Relaxed structures from a DFT study of these cases:
- an O vacancy with added H near the interface of amorphous HfO2 on amorphous Al2O3
- an O vacancy near the interface of amorphous HfO2 on amorphous Al2O3

They can include metastable forms and reference structures, such as a clean host or a free molecule. Learned potentials proposed many of the starting structures, and made any amorphous part.

A periodic cell (Al52HHf40O157, net moment 1 μB), relaxed in r2SCAN:
250
Lattice="11 0 0 0 11 0 0 0 23.3476" pbc="T T T"
Al 3.327 7.16 0.021
O 0.766 4.511 0.143
Hf 0.069 6.551 0.254
Hf 1.214 9.5 0.336
Hf 4.702 2.278 0.431
O 2.437 0.165 0.531
O 9.679 3.078 0.504
O 3.773 5.447 0.525
O 7.142 7.256 0.622
Hf 8.18 1.838 0.804
Hf 4.53 9.985 0.984
Hf 8.087 8.94 1.087
O 1.769 7.612 1.167
O 10.07 8.222 1.157
O 4.445 7.821 1.33
O 8.617 10.978 1.467
O 7.496 4.966 1.589
O 0.991 1.923 1.671
Hf 5.38 5.795 1.832
O 6.335 9.821 1.798
O 5.077 3.733 1.94
O 4.421 1.127 2.005
O 10.198 5.624 2.012
Hf 0.073 3.752 2.138
O 0.882 9.884 2.34
O 7.076 1.751 2.611
O 3.443 9.916 2.67
Hf 2.343 0.704 2.753
O 1.667 4.388 2.999
Hf 2.922 7.972 3.081
Hf 10.677 8.357 3.152
O 8.461 9.034 3.169
Hf 8.46 5.26 3.337
O 3.928 6.249 3.307
Hf 7.401 10.884 3.373
O 9.557 3.469 3.536
O 6.609 6.446 3.486
Hf 5.293 2.586 3.642
O 1.186 7.19 3.674
O 3.48 1.8 4.129
O 9.446 6.965 4.172
O 7.095 3.956 4.334
O 1.261 0.836 4.446
O 8.975 0.545 4.494
O 4.525 4.181 4.573
Hf 2.626 5.097 4.563
Hf 7.48 7.923 4.729
O 6.352 9.729 4.703
O 3.228 8.451 4.993
O 10.792 9.149 4.996
O 6.459 1.536 5.143
Hf 8.393 2.497 5.053
Hf 10.774 0.099 5.503
O 1.891 3.48 5.547
Hf 5.764 5.517 5.562
O 7.785 6.025 5.709
O 5.775 7.553 5.855
O 1.358 6.028 5.989
Hf 4.665 9.265 6.017
O 4.181 0.239 6.067
Hf 2.633 1.606 6.101
O 10.073 5.089 6.125
Hf 10.559 7.181 6.094
O 10.291 2.08 6.186
O 8.58 8.608 6.217
O 3.844 5.791 6.378
O 1.419 0.008 6.842
O 8.107 3.174 6.9
O 4.335 2.81 6.969
Hf 0.635 4.117 6.995
Hf 5.649 1.234 7.187
O 0.957 8.17 7.326
O 9.91 10.607 7.421
O 7.733 0.817 7.51
O 6.287 5.016 7.473
Hf 8.431 5.11 7.477
Hf 2.657 6.897 7.53
Hf 7.934 9.826 7.592
O 5.891 10.096 7.663
O 1.592 2.428 7.826
O 3.7 8.669 7.842
O 9.596 6.935 7.855
Hf 9.432 1.79 8.092
O 10.069 3.804 8.411
O 1.457 5.411 8.369
Hf 0.655 9.895 8.374
O 3.87 0.791 8.637
Hf 4.86 4.073 8.566
O 5.997 2.398 8.885
O 3.994 5.968 9.143
O 10.983 0.804 9.377
O 8.39 9.229 9.385
Hf 4.292 9.926 9.418
O 8.376 5.481 9.523
Hf 2.203 1.637 9.599
O 3.189 3.496 9.634
O 2.123 10.337 9.73
Hf 9.433 7.33 9.875
O 0.032 8.644 9.937
O 8.846 2.183 9.992
O 5.734 8.443 10.049
Hf 2.163 5.199 10.209
O 2.249 7.242 10.353
O 5.885 10.977 10.354
O 0.775 3.755 10.529
Hf 9.565 4.054 10.517
O 5.583 4.023 10.745
Hf 5.591 1.919 10.829
Hf 4.391 7.152 10.944
O 10.506 6.033 11.025
Hf 7.202 9.58 11.059
O 3.715 1.498 11.224
Hf 10.174 0.838 11.3
O 3.654 9.088 11.256
Hf 1.554 8.922 11.43
O 8.335 7.84 11.49
O 1.282 1.439 11.585
O 8.233 0.259 11.766
O 8.21 4.43 12.026
Al 6.478 4.763 12.032
O 6.063 6.492 12.05
O 10.162 2.708 12.119
H 3.228 5.861 12.138
O 10.956 10.117 12.123
Al 0.875 3.171 12.21
Al 2.743 1.214 12.712
O 6.45 2.089 12.662
Al 10.74 6.27 12.78
O 1.094 7.458 12.924
Al 7.434 7.315 12.971
O 6.807 9.09 13.004
O 0.693 4.787 13.072
O 2.112 10.466 13.227
Al 8.103 1.333 13.308
O 2.253 2.911 13.349
O 4.242 0.653 13.638
O 9.053 6.314 13.558
O 9.804 0.739 13.684
Al 2.696 6.687 13.685
O 6.546 4.588 13.837
Al 0.318 10.682 13.88
Al 8.337 4.542 13.957
O 3.5 8.245 14.077
Al 5.614 1.572 14.17
O 8.606 2.812 14.285
Al 3.569 10.053 14.279
O 7.002 0.493 14.514
O 4.339 5.89 14.474
Al 1.524 4.096 14.665
O 6.732 7.288 14.745
Al 6.825 9.731 14.662
O 0.852 1.216 14.884
Al 10.2 2.126 14.902
Al 4.886 7.551 15.036
Al 5.361 4.628 15.12
O 1.927 5.845 15.097
O 10.813 9.645 15.221
O 10.823 3.822 15.315
O 5.18 9.52 15.315
O 5.204 2.813 15.382
O 8.215 9.178 15.607
O 8.402 5.198 15.787
O 3.068 10.84 15.788
Al 8.195 7.294 15.877
Al 2.176 1.361 16.041
O 2.392 3.213 15.99
O 9.97 7.073 16.198
O 9.64 1.216 16.317
Al 9.319 10.413 16.345
Al 10.23 5.178 16.424
Al 0.045 8.448 16.502
O 4.314 7.35 16.699
Al 2.248 6.254 16.83
O 5.835 4.892 16.873
Al 4.349 10.315 17.004
Al 5.496 2.409 17.153
O 1.614 7.922 17.157
O 5.294 0.739 17.347
Al 7.625 4.659 17.323
O 7.238 2.85 17.359
O 0.702 5.501 17.361
O 7.361 7.172 17.483
Al 8.505 1.655 17.559
O 10.335 9.687 17.635
O 8.009 10.975 17.599
O 2.473 1.562 17.75
Al 2.526 3.398 17.786
Al 5.621 7.632 17.822
O 9.57 4.366 17.922
O 3.181 5.187 17.913
O 5.526 9.348 18.043
O 2.959 10.075 18.199
O 4.401 3.177 18.415
Al 4.899 4.992 18.453
Al 2.12 8.661 18.686
Al 6.88 10.255 18.701
O 1.157 3.549 18.955
Al 0.141 5.056 19.038
O 9.132 2.048 19.13
O 7.613 5.128 19.065
Al 2.692 0.512 19.247
O 5.327 6.588 19.182
Al 10.694 10.374 19.232
Al 8.02 6.971 19.263
O 9.744 6.862 19.498
O 7.672 8.863 19.503
O 0.86 0.63 19.553
Al 8.812 3.837 19.577
O 0.681 8.987 19.677
O 3.066 7.922 19.944
O 1.126 6.253 19.969
O 6.716 0.433 20.094
Al 1.003 2.303 20.196
O 2.756 1.995 20.287
O 5.364 4.441 20.276
Al 3.986 3.213 20.385
O 9.457 10.782 20.393
Al 8.274 1.282 20.533
O 10.256 4.234 20.542
Al 0.013 7.554 20.46
O 3.789 10.649 20.537
Al 2.701 6.312 20.78
O 7.84 3.044 20.861
Al 5.739 6.097 20.985
O 7.284 6.982 21
O 2.993 4.534 21.122
Al 3.994 8.893 21.139
Al 7.268 8.721 21.212
Al 5.295 0.31 21.253
O 5.075 2.244 21.42
O 5.68 9.376 21.529
Al 6.39 3.497 21.647
O 4.338 6.971 21.718
O 0.486 2.419 21.906
Al 9.558 10.633 22.139
O 0.082 8.088 22.171
O 8.491 1.016 22.309
Al 10.386 3.878 22.345
O 6.405 5.106 22.421
O 1.956 6.353 22.431
O 8.407 9.31 22.438
O 9.462 5.548 22.722
O 3.139 8.971 22.78
Al 2.52 4.565 22.898
O 0.101 10.959 22.88
O 5.187 0.386 23.033
O 2.835 2.8 23.23
Al 1.358 1.551 23.277
O 6.632 2.724 23.297
Al 7.798 5.729 23.335

A periodic cell (Al52HHf40O157, charge -1), relaxed in r2SCAN:
250
Lattice="11 0 0 0 11 0 0 0 23.3476" pbc="T T T"
Al 7.804 5.72 0.008
Al 3.333 7.166 0.016
O 0.775 4.519 0.152
Hf 0.071 6.56 0.257
Hf 1.206 9.512 0.341
Hf 4.704 2.287 0.441
O 2.428 0.177 0.522
O 9.684 3.08 0.512
O 3.783 5.45 0.517
O 7.152 7.248 0.633
Hf 8.179 1.847 0.803
Hf 4.535 9.992 0.978
O 10.071 8.229 1.148
Hf 8.085 8.942 1.076
O 1.768 7.617 1.158
O 4.449 7.82 1.324
O 8.626 10.984 1.45
O 7.498 4.947 1.597
O 1.006 1.942 1.684
O 6.341 9.829 1.78
Hf 5.375 5.8 1.858
O 4.421 1.123 2
O 5.075 3.736 1.954
O 10.201 5.63 2.011
Hf 0.096 3.773 2.167
O 0.869 9.892 2.334
O 7.069 1.748 2.593
O 3.428 9.917 2.643
Hf 2.353 0.714 2.763
O 1.664 4.409 3.061
Hf 2.912 7.968 3.067
Hf 10.665 8.363 3.154
O 8.465 9.03 3.155
O 3.918 6.248 3.307
Hf 8.455 5.251 3.352
Hf 7.421 10.889 3.375
O 6.62 6.44 3.481
O 9.578 3.471 3.552
Hf 5.316 2.6 3.661
O 1.174 7.202 3.674
O 3.494 1.821 4.126
O 9.445 6.958 4.172
O 7.117 3.936 4.346
O 9.004 0.533 4.484
O 1.286 0.824 4.461
O 4.558 4.203 4.588
Hf 2.656 5.11 4.63
Hf 7.486 7.913 4.726
O 6.36 9.716 4.664
O 3.243 8.476 4.946
O 10.795 9.143 4.994
O 6.498 1.512 5.13
Hf 8.43 2.484 5.075
Hf 10.803 0.083 5.532
O 1.922 3.488 5.581
Hf 5.768 5.512 5.641
O 7.8 6.016 5.723
O 5.779 7.543 5.844
O 4.2 0.237 6.043
O 1.393 6.05 6.024
Hf 4.678 9.268 5.982
Hf 2.66 1.608 6.118
Hf 10.586 7.179 6.1
O 10.294 2.042 6.195
O 10.117 5.098 6.157
O 8.58 8.619 6.205
O 3.882 5.733 6.499
O 8.144 3.179 6.911
O 1.453 10.989 6.86
O 4.36 2.777 6.952
Hf 0.7 4.149 7.061
Hf 5.675 1.205 7.175
O 0.944 8.188 7.328
O 9.954 10.584 7.446
O 7.779 0.82 7.518
O 6.341 5.01 7.526
Hf 8.471 5.113 7.496
Hf 7.974 9.828 7.6
O 5.939 10.088 7.624
Hf 2.639 6.949 7.65
O 1.594 2.404 7.831
O 3.738 8.71 7.775
O 9.604 6.958 7.863
Hf 9.476 1.792 8.113
O 10.104 3.808 8.431
O 1.552 5.354 8.415
Hf 0.715 9.889 8.416
O 3.87 0.745 8.633
Hf 4.866 4.065 8.582
O 5.99 2.348 8.855
O 4.092 6.028 9.22
O 0.004 0.805 9.392
O 8.421 9.237 9.402
Hf 4.268 9.86 9.418
O 8.425 5.497 9.55
Hf 2.275 1.669 9.6
O 3.204 3.522 9.593
O 2.145 10.354 9.819
Hf 9.442 7.351 9.888
O 8.893 2.212 10.025
O 5.787 8.415 10.035
O 0.067 8.614 9.972
Hf 2.239 5.336 10.34
O 5.877 10.936 10.353
Hf 9.618 4.087 10.543
O 0.8 3.901 10.57
O 5.775 3.97 10.662
Hf 5.662 1.892 10.814
Hf 4.534 7.107 10.941
O 10.505 6.103 11.089
Hf 7.241 9.606 11.067
O 3.778 1.562 11.24
Hf 10.231 0.888 11.315
O 3.697 9.028 11.269
H 3.887 5.15 11.422
Hf 1.587 8.852 11.421
O 8.361 7.87 11.521
O 1.335 1.529 11.563
O 8.258 0.277 11.76
O 2.577 6.854 11.835
Al 6.517 4.727 12.033
O 8.262 4.446 12.075
O 6.14 6.472 12.053
O 0.021 10.173 12.085
O 10.229 2.762 12.161
Al 0.929 3.266 12.218
Al 2.768 1.262 12.708
O 6.483 2.083 12.674
Al 10.629 6.348 12.845
Al 7.441 7.337 12.989
O 6.787 9.097 12.997
O 0.732 4.917 13.107
O 0.749 7.683 13.17
O 2.13 10.518 13.236
Al 8.114 1.312 13.324
O 2.261 2.965 13.382
O 4.257 0.671 13.633
O 8.965 6.351 13.626
O 9.821 0.743 13.677
Al 2.34 6.871 13.665
O 6.535 4.547 13.841
Al 0.338 10.678 13.867
Al 8.319 4.525 13.987
O 3.401 8.257 14.092
Al 5.634 1.567 14.168
O 8.607 2.796 14.305
Al 3.564 10.078 14.28
O 4.32 5.846 14.419
O 7.003 0.465 14.523
Al 1.541 4.164 14.68
O 6.678 7.316 14.75
Al 6.792 9.694 14.671
O 0.861 1.238 14.883
Al 10.222 2.138 14.89
Al 4.791 7.487 14.992
Al 5.325 4.604 15.105
O 1.911 5.918 15.134
O 10.802 9.687 15.243
O 10.828 3.853 15.305
O 5.132 9.514 15.301
O 5.204 2.777 15.408
O 8.208 9.169 15.6
O 8.397 5.188 15.799
Al 8.184 7.282 15.848
O 3.085 10.895 15.79
Al 2.178 1.407 16.032
O 2.395 3.261 16.003
O 9.96 7.074 16.203
O 9.656 1.231 16.315
Al 9.314 10.423 16.332
Al 10.244 5.194 16.438
Al 0.027 8.46 16.501
O 4.241 7.306 16.679
O 5.812 4.892 16.866
Al 2.291 6.3 16.855
Al 4.329 10.324 17
Al 5.501 2.388 17.177
O 1.593 7.949 17.174
Al 7.599 4.676 17.323
O 5.326 0.709 17.434
O 7.237 2.86 17.369
O 0.723 5.519 17.372
Al 8.518 1.67 17.549
O 7.339 7.157 17.456
O 10.309 9.69 17.643
O 7.996 10.998 17.572
O 2.48 1.587 17.745
Al 2.52 3.424 17.797
Al 5.589 7.605 17.774
O 9.586 4.386 17.938
O 3.176 5.194 17.959
O 5.494 9.317 17.995
O 2.94 10.093 18.193
O 4.407 3.174 18.422
Al 4.899 4.985 18.463
Al 6.812 10.302 18.641
Al 2.098 8.687 18.698
O 1.151 3.554 18.963
Al 0.144 5.059 19.037
O 9.137 2.056 19.126
O 7.606 5.141 19.06
Al 2.681 0.53 19.241
O 5.319 6.594 19.162
Al 7.997 7.007 19.239
Al 10.676 10.387 19.23
O 0.848 0.645 19.541
O 9.718 6.906 19.497
O 7.629 8.906 19.455
Al 8.81 3.849 19.575
O 0.667 9.009 19.692
O 3.053 7.934 19.94
O 1.105 6.265 19.978
O 6.699 0.445 20.08
Al 0.991 2.311 20.203
O 2.746 2.003 20.29
O 5.352 4.455 20.279
Al 3.976 3.222 20.39
O 9.445 10.792 20.395
Al 8.261 1.287 20.52
Al 10.993 7.569 20.463
O 3.78 10.659 20.526
O 10.251 4.239 20.55
O 7.821 3.047 20.837
Al 2.69 6.319 20.774
Al 5.744 6.115 20.975
O 7.269 7.024 20.968
O 2.98 4.541 21.118
Al 3.987 8.902 21.135
Al 5.285 0.324 21.247
Al 7.259 8.764 21.17
O 5.07 2.256 21.416
O 5.669 9.395 21.523
Al 6.387 3.508 21.643
O 4.336 6.98 21.705
O 0.487 2.427 21.914
Al 9.544 10.649 22.143
O 0.076 8.092 22.173
O 8.478 1.034 22.299
Al 10.388 3.886 22.359
O 6.432 5.123 22.398
O 1.959 6.36 22.429
O 8.391 9.322 22.422
O 9.463 5.55 22.726
O 3.14 8.978 22.777
Al 2.522 4.575 22.898
O 0.088 10.966 22.881
O 5.181 0.4 23.026
O 2.84 2.81 23.23
Al 1.36 1.565 23.288
O 6.628 2.74 23.292

A periodic cell (Al52HHf40O157, charge +1), relaxed in r2SCAN:
250
Lattice="11 0 0 0 11 0 0 0 23.3476" pbc="T T T"
Al 7.746 5.713 0
O 0.74 4.528 0.132
Hf 0.017 6.551 0.267
Hf 1.167 9.523 0.327
Hf 4.681 2.265 0.448
O 2.395 0.169 0.508
O 9.651 3.069 0.517
O 3.87 5.416 0.502
O 6.933 7.186 0.648
Hf 8.135 1.826 0.771
Hf 7.92 8.896 1.019
Hf 4.425 10.014 1.027
O 9.784 8.069 1.124
O 4.312 7.809 1.412
O 8.504 10.942 1.41
O 1.351 7.703 1.459
O 7.476 4.958 1.616
O 0.956 1.931 1.658
O 6.223 9.799 1.811
Hf 5.392 5.787 1.901
O 4.352 1.076 2.015
O 5.062 3.71 2
Hf 0.024 3.738 2.136
O 10.192 5.599 2.053
O 0.634 10.027 2.267
O 7.022 1.734 2.589
O 3.237 9.876 2.682
Hf 2.278 0.737 2.752
O 1.662 4.351 2.988
Hf 10.623 8.361 2.996
O 8.414 9.03 3.118
Hf 2.833 7.921 3.176
O 3.846 6.213 3.329
Hf 7.396 10.864 3.327
Hf 8.458 5.265 3.367
O 6.583 6.417 3.539
O 9.559 3.466 3.573
Hf 5.322 2.588 3.681
O 1.072 7.238 3.952
O 3.442 1.899 4.118
O 9.419 6.998 4.147
O 7.109 3.936 4.373
O 8.972 0.537 4.456
O 1.264 0.825 4.471
Hf 2.675 4.914 4.53
O 4.592 4.218 4.636
O 6.273 9.7 4.594
Hf 7.508 7.933 4.722
O 10.724 9.146 4.931
Hf 8.436 2.479 5.088
O 3.28 8.378 5.067
O 6.498 1.542 5.193
Hf 10.744 0.067 5.486
O 1.825 3.462 5.616
Hf 5.878 5.497 5.669
O 7.883 5.999 5.689
Hf 10.922 7.197 5.888
O 5.779 7.507 5.882
O 4.198 0.257 6.047
Hf 4.741 9.305 5.975
Hf 2.636 1.611 6.096
O 1.683 6.005 6.058
O 10.27 1.982 6.205
O 10.334 5.171 6.16
O 8.401 8.785 6.211
O 1.461 0.034 6.84
O 4.071 5.516 6.844
O 4.363 2.811 6.934
O 8.248 3.265 6.907
Hf 5.69 1.264 7.188
Hf 0.843 4.276 7.21
O 1.126 8.222 7.253
O 9.981 10.566 7.45
Hf 8.62 5.199 7.462
O 7.81 0.894 7.613
O 6.494 5.072 7.592
Hf 2.837 6.951 7.564
O 5.949 10.139 7.634
Hf 7.997 9.898 7.687
O 9.745 7.081 7.753
O 1.666 2.478 7.881
O 3.787 8.745 7.865
Hf 9.528 1.879 8.126
Hf 0.749 9.937 8.344
O 10.198 3.893 8.443
Hf 4.88 4.167 8.454
O 3.948 0.841 8.649
O 1.553 5.672 8.6
O 6.009 2.484 8.812
O 0.008 0.846 9.397
O 3.905 6.346 9.385
Hf 4.396 9.993 9.395
O 8.552 5.602 9.521
O 8.505 9.168 9.459
Hf 2.292 1.703 9.632
O 3.313 3.636 9.673
Hf 9.592 7.381 9.733
O 2.17 10.44 9.741
O 0.329 8.523 9.917
O 8.989 2.334 10.1
O 5.856 8.495 10.114
O 6.04 0.032 10.297
O 0.895 3.794 10.514
Hf 2.289 5.267 10.503
Hf 9.708 4.203 10.629
O 5.821 4.04 10.716
Hf 5.67 1.998 10.782
Hf 4.538 7.271 11.078
Hf 7.325 9.668 11.092
O 3.802 1.549 11.223
O 10.506 6.141 11.164
O 3.688 9.161 11.16
Hf 10.239 1.044 11.35
O 2.419 7.097 11.545
Hf 1.582 9.089 11.489
O 1.375 1.498 11.577
H 3.945 5.373 11.578
O 8.676 7.963 11.704
O 8.299 0.327 11.754
O 10.965 10.242 12.045
O 8.333 4.588 12.144
Al 6.558 4.787 12.076
O 6.188 6.531 12.056
Al 1.116 3.258 12.231
O 10.38 2.934 12.265
Al 10.043 7.12 12.608
Al 2.821 1.189 12.71
O 6.457 2.032 12.675
O 1.552 4.994 12.804
O 6.748 9.132 12.96
Al 7.331 7.42 13.065
O 0.595 7.802 13.07
O 2.097 10.434 13.209
Al 8.082 1.281 13.361
O 2.364 2.798 13.443
Al 2.032 6.725 13.433
O 4.266 0.524 13.577
O 9.835 0.802 13.616
O 8.795 6.604 13.805
O 6.554 4.525 13.855
O 3.391 8.076 13.882
Al 0.295 10.705 13.885
Al 8.327 4.497 14.027
Al 5.607 1.452 14.154
O 8.59 2.775 14.295
Al 3.543 9.966 14.278
O 6.992 0.386 14.52
O 4.259 5.565 14.471
Al 1.76 4.205 14.623
O 6.509 7.371 14.749
Al 6.699 9.608 14.709
Al 10.252 2.184 14.834
O 0.845 1.215 14.872
Al 4.639 7.236 14.913
O 10.91 3.947 15.081
Al 5.355 4.434 15.136
O 1.836 5.995 15.097
O 10.745 9.666 15.204
O 5.026 9.52 15.291
O 5.221 2.634 15.43
O 8.172 9.124 15.571
Al 8.208 7.228 15.748
O 8.426 5.144 15.764
O 3.027 10.864 15.757
Al 2.163 1.401 16.015
O 2.411 3.259 16.002
O 9.97 7.059 16.201
O 9.649 1.243 16.252
Al 9.266 10.414 16.31
Al 10.303 5.201 16.383
Al 0.007 8.458 16.5
O 4.153 7.23 16.618
Al 2.302 6.315 16.827
O 5.82 4.841 16.855
Al 4.275 10.277 16.976
Al 5.516 2.31 17.224
O 1.57 7.955 17.184
Al 7.617 4.692 17.32
O 7.239 2.845 17.385
O 0.738 5.513 17.376
O 7.341 7.064 17.374
O 7.971 0.011 17.523
O 5.335 0.619 17.509
Al 8.541 1.674 17.519
O 10.289 9.703 17.616
O 2.453 1.574 17.73
Al 5.574 7.53 17.667
Al 2.505 3.417 17.799
O 9.581 4.378 17.888
O 5.454 9.236 17.902
O 3.161 5.171 17.951
O 2.917 10.084 18.203
O 4.391 3.129 18.407
Al 4.879 4.939 18.438
Al 6.706 10.335 18.539
Al 2.062 8.685 18.711
O 1.125 3.555 18.959
Al 0.121 5.067 19.033
O 9.154 2.025 19.111
O 7.606 5.13 19.068
O 5.314 6.564 19.095
Al 2.639 0.532 19.237
Al 7.984 7.019 19.182
Al 10.637 10.382 19.215
O 7.572 8.919 19.351
O 0.808 0.639 19.535
O 9.704 6.914 19.473
Al 8.787 3.818 19.552
O 0.627 9.006 19.698
O 2.999 7.924 19.973
O 6.653 0.424 20.06
O 1.047 6.238 20.079
Al 0.935 2.309 20.189
O 2.697 2.011 20.288
O 5.298 4.438 20.255
Al 3.92 3.228 20.416
O 9.398 10.751 20.387
Al 8.228 1.251 20.481
O 10.21 4.222 20.542
Al 10.947 7.578 20.479
O 3.717 10.666 20.549
O 7.771 2.999 20.786
Al 2.646 6.323 20.825
Al 5.77 6.099 20.892
O 7.256 7.058 20.913
Al 7.216 8.801 21.067
Al 3.949 8.921 21.124
Al 5.248 0.314 21.247
O 2.938 4.556 21.176
O 5.017 2.252 21.442
O 5.629 9.403 21.486
Al 6.358 3.486 21.61
O 4.374 6.971 21.667
O 0.451 2.421 21.912
Al 9.491 10.618 22.136
O 0.061 8.104 22.206
O 8.445 1.024 22.28
Al 10.351 3.882 22.343
O 6.458 5.105 22.315
O 8.307 9.305 22.395
O 2.012 6.432 22.57
O 9.413 5.537 22.747
O 3.131 8.931 22.825
O 0.045 10.946 22.861
O 5.135 0.376 23.044
Al 2.514 4.58 22.95
Al 1.331 1.565 23.264
O 6.595 2.748 23.291
O 2.815 2.81 23.269
Al 3.536 7.125 23.285
